Calculated properties

PET-OMat-S (machine-learned potential) run on MgTaPdAu (P4mm) finished: GH = 50.59 GPa, isotropic Young's modulus in the Voigt–Reuss–Hill (VRH) scheme = 133.4 GPa, elastic stiffness c11 = 179.0 GPa, elastic stiffness c12 = 99.40 GPa, elastic stiffness c13 = 93.17 GPa, elastic stiffness c33 = 173.5 GPa
MACE-MPA-0 (machine-learned potential) run on Cd5Zn2Te7 (No. 160) finished: GH = 13.29 GPa, isotropic Young's modulus in the Voigt–Reuss–Hill (VRH) scheme = 35.53 GPa, elastic stiffness c11 = 57.09 GPa, elastic stiffness c12 = 26.72 GPa, elastic stiffness c13 = 22.94 GPa, elastic stiffness c33 = 67.50 GPa